Simulation summary

| Compound | Symmetry | Functional | Remark | Alloy formation enthalpy from the P2/m parent compounds Ir4In3Sn3 and Ir4Al3Sn3 [meV/atom] |
|---|---|---|---|---|
| Ir4AlIn2Sn3 | P2/m | OFR2 | doubtful: it includes the strain energy of another functional's geometry | -18.56 |